Q: What does r2SCAN meta-GGA give for hexagonal Nb2V3Ir (P6_3/mmc)?
A: The reflectance at a wavelength of 450 nm is 59 %, the reflectance at a wavelength of 550 nm is 63 %, the reflectance at a wavelength of 633 nm is 62 % and the reflectance at a wavelength of 650 nm is 62 %.

Q: What does r²SCAN+U give for orthorhombic NpPu2F11 (Ibam)?
A: The average Bader volume of Np is 15.4 Å³, the average Bader volume of Pu is 17.0 Å³ and the average Bader volume of F is 15.6 Å³.

Q: What does r2SCAN meta-GGA give for RbTl4F5 (I4/m)?
A: The m* of holes parallel to the (001) plane is 1.1 mₑ and the hole effective mass along the c axis is 0.71 mₑ.

Task: estimate the r2SCAN meta-GGA result for orthorhombic ScRuIrIn (Pmmm).
Answer: N(EF) including spin-orbit coupling 0.44 per eV per atom

Q: What does r2SCAN meta-GGA give for La2Co (Pnma)?
A: The ε2^inter(3 eV) is 16 and the ε2^inter(5 eV) is 6.2.

Q: What does r2SCAN meta-GGA give for orthorhombic NiPd2Pt7Sb2 (Cmmm)?
A: The N(EF) including spin-orbit coupling is 0.71 per eV per atom.

Task: estimate the r²SCAN+rVV10 result for monoclinic YPuI6 (C2).
Answer: Pu magnetic moment 4.92 μB

Task: estimate the r2SCAN meta-GGA result for hexagonal CaAg2Ga3 (P6/mmm).
Answer: EFG Vzz (Ca) 1.70 ×10²¹ V/m², asymmetry parameter of the electric field gradient at Ca 0.00, abs(CQ) for Ca 1.68 MHz, highest nuclear quadrupole resonance frequency of calcium 0.360 MHz, EFG Vzz (Ag) -3.52 ×10²¹ V/m² and asymmetry parameter of the electric field gradient at Ag 0.00